PBEsol + Landauer transport predicts that the CsCl-type RuAl(110) / about 5 Å of melt-quenched TaN / CsCl-type RuAl(110) junction (the lowest in energy of 3 small samples, listed from the bottom up, close-packed rows parallel) (remark: the same calculation in r2SCAN missed its lab check on sharp joins of pure metals; a learned potential made the glass; the film has reacted with the leads) has a specific resistance of 3.53 fΩ m², a mean electron reflection probability of 82.8 % and a Landauer conductance per area of 0.2344 ×10¹⁵ S/m².

r2SCAN + Landauer transport gives the Σ33 (441)[1-10] symmetric tilt grain boundary in fcc Al (remark: this method missed its lab check) a specific resistance of 0.337 fΩ m², a mean electron reflection probability of 31.5 % and a Landauer conductance per area of 0.9373 ×10¹⁵ S/m².

r2SCAN + Landauer transport gives the 77-degree asymmetric boundary joining the (1 0 0) and (3 2̄ 6) faces of two MnP-type NiSi grains (remark: this method missed its lab check on pure metals' clean boundaries; a form of nearly equal energy has another resistance; may not be converged) a specific resistance of 2.34 fΩ m², a mean electron reflection probability (incident from the (1 0 0) grain) of 60.8 %, a mean electron reflection probability (incident from the (3 -2 6) grain) of 56.3 % and a Landauer conductance per area of 0.2505 ×10¹⁵ S/m².

LAK + Landauer transport predicts that the Σ53 (950)[001] symmetric tilt grain boundary in bcc Mo (remark: the same calculation in r2SCAN missed its lab check) has a specific resistance of 0.873 fΩ m², a mean electron reflection probability of 50.3 % and a Landauer conductance per area of 0.5764 ×10¹⁵ S/m².

LAK + Landauer transport predicts that the Σ83 (119)[1-10] symmetric tilt grain boundary in fcc Au (remark: the same calculation in r2SCAN missed its lab check; may include another fault beside the boundary; a lower structure may exist; may depend on the cell's size) has a specific resistance of 0.135 fΩ m², a mean electron reflection probability of 10.6 % and a Landauer conductance per area of 0.7827 ×10¹⁵ S/m².

r2SCAN + Landauer transport predicts that the bcc W(110) / Ti-terminated C49 TiSi2(010) junction (listed from the bottom up, matched at 9:5 surface cells, strained by up to 1.8%, close-packed rows parallel) (remark: this method missed its lab check on sharp joins of pure metals; an idealized interface; may not be converged; a lower structure may exist) has a specific resistance of 11.5 fΩ m², a mean electron reflection probability (incident from the lower W) of 91.4 %, a mean electron reflection probability (incident from the upper TiSi2) of 68.4 % and a Landauer conductance per area of 0.06949 ×10¹⁵ S/m².

PBEsol + Landauer transport predicts that the Σ41 (443)[1-10] symmetric tilt grain boundary in bcc Ta (remark: the same calculation in r2SCAN missed its lab check) has a specific resistance of 0.624 fΩ m², a mean electron reflection probability of 52.4 % and a Landauer conductance per area of 0.8400 ×10¹⁵ S/m².

LAK + Landauer transport predicts that the (10-15)[1-210] symmetric tilt grain boundary in hcp Ru (remark: the same calculation in r2SCAN missed its lab check) has a specific resistance of 0.694 fΩ m², a mean electron reflection probability of 54.8 % and a Landauer conductance per area of 0.7901 ×10¹⁵ S/m².

r2SCAN + Landauer transport gives the asymmetric Σ3 (551̄)/(117)[11̄0] tilt grain boundary in CsCl-type NiAl (remark: this method missed its lab check on pure metals' clean boundaries; a lower structure may exist) a specific resistance of 0.708 fΩ m², a mean electron reflection probability (incident from the (55-1) grain) of 43.3 %, a mean electron reflection probability (incident from the (117) grain) of 40.2 % and a Landauer conductance per area of 0.5896 ×10¹⁵ S/m².

PBEsol + spin-orbit coupling + Landauer transport predicts that the rock-salt ZrN(001) / bcc W(110) junction (listed from the bottom up, matched at 4:6 surface cells, strained by up to 1.8%, each crystal's close-packed rows turned from the last one's by 11°) (remark: the same calculation in r2SCAN missed its lab check on sharp joins of pure metals; an idealized interface) has a specific resistance of 2.74 fΩ m², a mean electron reflection probability (incident from the lower ZrN) of 75.3 %, a mean electron reflection probability (incident from the upper W) of 66.1 % and a Landauer conductance per area of 0.2583 ×10¹⁵ S/m².

PBEsol + Landauer transport predicts that the rock-salt TaC(001) / hcp Ru(0001) junction (listed from the bottom up, matched at 3:5 surface cells, strained by up to 2.5%, each crystal's close-packed rows turned from the last one's by 14°) (remark: the same calculation in r2SCAN missed its lab check on sharp joins of pure metals; an idealized interface) has a specific resistance of 1.09 fΩ m², a mean electron reflection probability (incident from the lower TaC) of 44.8 %, a mean electron reflection probability (incident from the upper Ru) of 69.3 % and a Landauer conductance per area of 0.5231 ×10¹⁵ S/m².

LAK + Landauer transport predicts that the Σ15 (5-12)[11-2] symmetric tilt grain boundary in fcc Cu (remark: the same calculation in r2SCAN missed its lab check) has a specific resistance of 0.132 fΩ m², a mean electron reflection probability of 13.1 % and a Landauer conductance per area of 0.9907 ×10¹⁵ S/m².

PBEsol + Landauer transport gives the Σ13 (31-40) twin boundary in WC-type MoP (remark: the same calculation in r2SCAN missed its lab check on pure metals' clean boundaries) a specific resistance of 3.42 fΩ m², a mean electron reflection probability of 67.9 % and a Landauer conductance per area of 0.1987 ×10¹⁵ S/m².

r2SCAN + Landauer transport gives the stacking fault on (1 1 0) with displacement vector 1/4[1 -1 1] in C11b MoSi2 (remark: this method missed its lab check on pure metals' clean boundaries; sensitive to the cell, as the crystal has few channels) a specific resistance of 44.4 fΩ m², a mean electron reflection probability of 83.5 % and a Landauer conductance per area of 0.01878 ×10¹⁵ S/m².

LAK + Landauer transport gives the hcp Ru(0001) / fcc Ir(111) junction (listed from the bottom up, strained by up to 0.3%, close-packed rows parallel) (remark: the same calculation in r2SCAN missed its lab check; an idealized interface) a specific resistance of 0.320 fΩ m², a mean electron reflection probability (incident from the lower Ru) of 32.9 %, a mean electron reflection probability (incident from the upper Ir) of 39.4 % and a Landauer conductance per area of 1.132 ×10¹⁵ S/m².

r2SCAN + Landauer transport gives the hcp Ru(0001) / 7.2 Cl atoms per nm² / CsCl-type RuAl(110) junction (listed from the bottom up, matched at 15:8 surface cells, strained by up to 2%, close-packed rows parallel) (remark: this method missed its lab check on sharp joins of pure metals; an idealized interface; it has moments that may be an artifact; a lower structure may exist) a specific resistance of 2.70 fΩ m², a mean electron reflection probability (incident from the lower Ru) of 82.2 %, a mean electron reflection probability (incident from the upper RuAl) of 78.1 % and a Landauer conductance per area of 0.2969 ×10¹⁵ S/m².

r2SCAN + Landauer transport predicts that the Σ31 (7-32)[11-2] symmetric tilt grain boundary in CsCl-type RhAl (remark: this method missed its lab check on pure metals' clean boundaries; may not be converged) has a specific resistance of 3.67 fΩ m², a mean electron reflection probability of 61.6 % and a Landauer conductance per area of 0.1678 ×10¹⁵ S/m².

LAK + Landauer transport gives the bcc Mo(110) / Sc-terminated CrB-type ScSi(010) junction (listed from the bottom up, matched at 12:6 surface cells, strained by up to 1.7%, close-packed rows parallel) (remark: the same calculation in r2SCAN missed its lab check on sharp joins of pure metals; an idealized interface) a specific resistance of 3.06 fΩ m², a mean electron reflection probability (incident from the lower Mo) of 81.7 %, a mean electron reflection probability (incident from the upper ScSi) of 40.7 % and a Landauer conductance per area of 0.1999 ×10¹⁵ S/m².

PBEsol + Landauer transport gives the asymmetric 48.9° grain boundary (1 -4 0)/(-10 -2 7) (Σ51) in fluorite CoSi2 (remark: the same calculation in r2SCAN missed its lab check on pure metals' clean boundaries; a form of nearly equal energy has another resistance) a specific resistance of 2.77 fΩ m², a mean electron reflection probability (incident from the (1 -4 0) grain) of 68.9 %, a mean electron reflection probability (incident from the (-10 -2 7) grain) of 69.2 % and a Landauer conductance per area of 0.2494 ×10¹⁵ S/m².

r2SCAN + Landauer transport predicts that the W/W via interface, bcc (110) on both sides, with 7 Cl atoms/nm² at the interface (listed from the bottom up, close-packed rows parallel) (remark: this method missed its lab check on sharp joins of pure metals; an idealized interface; a lower structure may exist) has a specific resistance of 1.53 fΩ m², a mean electron reflection probability of 55.0 % and a Landauer conductance per area of 0.3600 ×10¹⁵ S/m².

LAK + Landauer transport predicts that the asymmetric 48.2° grain boundary (5 -7 1)/(-1 -1 1) (Σ15) in fluorite AuAl2 (remark: the same calculation in r2SCAN missed its lab check on pure metals' clean boundaries) has a specific resistance of 1.46 fΩ m², a mean electron reflection probability (incident from the (5 -7 1) grain) of 51.0 %, a mean electron reflection probability (incident from the (-1 -1 1) grain) of 53.1 % and a Landauer conductance per area of 0.3560 ×10¹⁵ S/m².

PBEsol + Landauer transport gives two MnP-type PtSi(010) electrodes joined by 7.5 O atoms per nm² (listed from the bottom up, close-packed rows parallel) (remark: the same calculation in r2SCAN missed its lab check on sharp joins of pure metals; an idealized interface; a lower structure may exist) a specific resistance of 4.03 fΩ m², a mean electron reflection probability of 63.5 % and a Landauer conductance per area of 0.1575 ×10¹⁵ S/m².

r2SCAN + Landauer transport predicts that the Σ3 (111)[1-10] symmetric tilt grain boundary in rock-salt HfN (remark: this method missed its lab check on pure metals' clean boundaries; may not be converged) has a specific resistance of 0.748 fΩ m², a mean electron reflection probability of 47.0 % and a Landauer conductance per area of 0.6286 ×10¹⁵ S/m².

PBEsol + Landauer transport predicts that the N-terminated rock-salt TiN(111) / fcc Rh(111) junction (listed from the bottom up, matched at 7:9 surface cells, strained by up to 0.9%, each crystal's close-packed rows turned from the last one's by 19°) (remark: the same calculation in r2SCAN missed its lab check on sharp joins of pure metals; an idealized interface) has a specific resistance of 1.28 fΩ m², a mean electron reflection probability (incident from the lower TiN) of 60.0 %, a mean electron reflection probability (incident from the upper Rh) of 75.8 % and a Landauer conductance per area of 0.5307 ×10¹⁵ S/m².